With DFT-r2SCAN, we obtain for C interstitial near the nitrided SiO2/4H-SiC interface on the polar faces (1.8 Å into the amorphous SiO2 from interface 1, the Si face, (0001), of 4H-SiC against nitrided SiO2, bonded to 1 C + 1 H at charge +2, bonded to 1 C + 2 Si at charge -2) (remark: one site in one model; shallow levels aren't counted; its rebonding leaves an atom further out short of a bond; the defect moves or rebonds away from this site) an equilibrium defect charge at EF − EV = 0, referenced to the 4H-SiC valence band of 2 e and a lowest-formation-energy charge state at the 4H-SiC conduction band minimum of 0.00 e. With r2SCAN+rVV10 with HSE06 band edges, we obtain for Te on Se's site in MgZnSe2 in P-4m2 (an ordered alloy, with the pure elements as reservoirs) (remark: not checked against measurements) a formation energy for EF in the middle of the band gap of 0.87 eV and a most stable charge state with the Fermi level at midgap of 0.00 e. With r2SCAN+rVV10, we obtain for the band of the O-H stretch of OH bonded to three Al (one mode per cell) at the reacting site after the step O-H* + HfCl4 → O-HfCl3* + HCl on hydroxylated α-Al2O3(1-102), with 4.1 terminal OH and 4.1 bridging OH per nm² (1.2 nm² cell) (remark: not checked against measurements; the product may have lower forms) an integrated IR absorption intensity per cell, polarised along the surface normal of 11 km/mol. With binary-encounter-Bethe (BEB) theory on G0W0 levels//ωB97X-D3(BJ), we obtain for gaseous [ZnF2]2 (name: zinc difluoride dimer) (remark: not checked against measurements) a k_ion (Maxwellian electrons, kBT = 2 eV) of 3.4e-17 m³/s, a k_ion (Maxwellian electrons, kBT = 3 eV) of 5.2e-16 m³/s, a k_ion (Maxwellian electrons, kBT = 5 eV) of 5.5e-15 m³/s and a k_ion (Maxwellian electrons, kBT = 10 eV) of 4.2e-14 m³/s. Calculations on Fe substituting for Zr in orthorhombic lead zirconate in Pbam, #55 (chemical potentials referenced to the elemental phases) with rev-vdW-DF2 with HSE06 band edges (remark: not checked against measurements) yield a formation energy for EF in the middle of the band gap of 6.76 eV and a most stable charge state with the Fermi level at midgap of -1 e. With DFT (LDA), we obtain for the polar Pca2₁ phase of ZrO2 with 6.25 cat.% Sr and 12.5 cat.% Nb (zero external stress, single Zr26Nb4Sr2O64 SQS cell, concerted ferroelectric switching via tetragonal geometry) (remark: not checked against measurements; the tetragonal structure is distorted) an activation barrier for ferroelectric switching of 24.0 meV per formula unit, an energy difference between the reversed and initial states at fixed dopant positions of -14.5 meV per formula unit and a half the switched polarization along c of 53.6 μC cm⁻². With r2SCAN on HSE06 geometries, we obtain for a complex of O substituting for N and Ti substituting for Al in aluminum nitride (charge -1, spin 3/2, about C1 symmetry, nucleus: Al with 4 N at 1.85 to 1.90 Å, 5.23 Å from the atom with the most spin) an e²qQ/h of ²⁷Al of 2.43 MHz and a spin density integrated over the atom's Voronoi cell of 0.016 electrons. Calculations on the gas-phase ligand exchange NiH(tmeda)Cl + BH3 → NiH2(tmeda) + BH2Cl (tmeda: tetramethylethylenediamine) with ωB97X-D3(BJ) (remark: a ground state's spin is unsure) yield a transition-state entropy at 298 K and 1 bar relative to the separated reactants, triplet path, step 1 of 2 of -112.8 J/(mol K) and a zero-point contribution to the transition-state enthalpy relative to the separated reactants, triplet path, step 1 of 2 of 2.7 kJ mol⁻¹. Calculations on an O atom (bonded to 4 In at 2.14 to 2.27 Å) in amorphous In-Zn oxide (In:Zn = 5:1) (defect-free, quenched sample 3) with r2SCAN with semicore states (remark: such values missed their lab check; a learned potential made the glass) yield a ¹⁷O quadrupolar coupling constant C_Q of 1.71 MHz. With DFT-r2SCAN, we obtain for Zn on Ga's site at the P core of the Lomer edge dislocation in GaP in F-43m (Burgers vector 1/2⟨110⟩, line along ⟨110⟩, glide plane (001), core structure: 5/7 ring, one defect per 15.4 Å of line) (remark: this method missed its lab check in Si; includes the potential of a charged line, which depends on the cell; the crystal between the cell's cores is strongly sheared) a binding energy to the dislocation in charge state -1 (positive = attractive) of 0.77 eV. With HSE06 on r2SCAN geometries, we obtain for an O atom (bonded to 2 Ga and 1 Zn; 2.74 Å from the defect) at an O vacancy with one H 3.5 Å away (charge -1; as H on metal; the missing O was bonded to 2 Ga and 1 Zn; the metals nearest to the vacant site are Ga at 1.3 Å, Ga at 1.8 Å, Zn at 2.1 Å, Ga at 3.2 Å and Ga at 3.5 Å) in amorphous Ga-Zn oxide (Ga:Zn = 2:1) (remark: such values missed their lab check; a learned potential made the glass; metals trap two of the electrons) a ¹⁷O quadrupolar coupling constant C_Q of -3.39 MHz. With r2SCAN+rVV10, we obtain for AbbA/AcB-stacked PtSSe over GaS (Se, Pt and S planes from the bottom up) (atomic planes listed from the bottom, A/B/C for anions, layers strained to share one in-plane unit cell) (remark: not checked against measurements) a relative stacking energy (AbbA BaC set to zero) of 66.73 meV per unit cell, a vertical distance between the nearest atomic planes of adjacent layers of 3.847 Å and a change in electrostatic potential from the bottom vacuum to the top vacuum of -782.1 mV. With HSE06 ΔSCF on r2SCAN+rVV10 geometries, we obtain for a Cl atom (bonded to Al) of intact adsorbed AlCl3 on (0001)-oriented wurtzite-phase ZnO, surface-hydroxylated to 5.6 bridging OH groups/nm² (adsorbed at an areal density of 0.92/nm²) (remark: not checked against measurements; the slab has an unscreened polarization field; partly dissociated, with a bond stretched by over 18%; at best metastable, as a reacted form is lower; a bond of the surface opens) a Cl 2p3/2 core-electron binding energy shift (ΔCEBE) relative to Cl bound to Al in an isolated AlCl3 molecule of -4.68 eV. Calculations on a C atom (bonded to 2 H and 2 C; 2.9 Å above the adsorbate-free surface's top heavy atom) of intact adsorbed Ru(EtCp)2 on TaN(100) (cubic, clean, distorted) (adsorbed at an areal density of 0.65/nm²) with r2SCAN+rVV10 (remark: the thin slab distorts; the surface is metastable, as it has a lower form; a lower magnetic state wasn't used; partly dissociated, with a bond stretched by over 18%; a bond of the surface opens) yield a C–H bond length of 1.10 Å, a shortest C–C bond length of 1.49 Å and a longest C–C bond of 1.53 Å. Calculations on an O atom (bonded to 2 Si at 1.61 to 1.67 Å with an angle of 134°; 3.0 Å from the defect's centre; 1.4 Å into the amorphous SiO2 from the interface) at a Si dangling bond (backed by three Si, a centre of the Pb family) with B in place of the Si (charge -1; spin moment 1 μB; 1.1 Å into the Si from the interface) in a stack of Si(001) with an overlayer of SiO2 (model 3) with r2SCAN ΔSCF on HSE06 geometries (remark: atoms' shifts narrowly missed their lab check; one small model of the interface; the mean of any spin-split line) yield an O 1s core-level shift relative to the same atom in the defect-free structure of -0.61 eV. With DFT-r2SCAN, we obtain for a He interstitial in tetragonal dititanium nitride in P4_2/mnm, #136 (preferred site before zero-point correction, He with 4 Ti and 1 N as neighbors) (remark: rough, from a coarse k-mesh) a V_rel of 3.5 Å^3.